compound  space group  method  result
TlCrHfSe4  P2/m  r²SCAN+rVV10  Tl 6s orbital occupancy per atom 1.9; occupied Tl 6s band center relative to the valence band maximum -4.88 eV; Tl 6p orbital occupancy per atom 0.9; Cr 3d orbital occupancy per atom 4.7; occupied Cr 3d band center relative to the valence band maximum -2.23 eV; Hf 5d orbital occupancy per atom 2.6
TiCuZn11  C2/m  r2SCAN meta-GGA  Ti 3d orbital occupancy per atom 3.3; normalized first moment of the occupied Ti 3d projected density of states about E_F -1.16 eV; Cu 3d orbital occupancy per atom 9.8; normalized first moment of the occupied Cu 3d projected density of states about E_F -3.65 eV; Zn 3d orbital occupancy per atom 10; normalized first moment of the occupied Zn 3d projected density of states about E_F -7.85 eV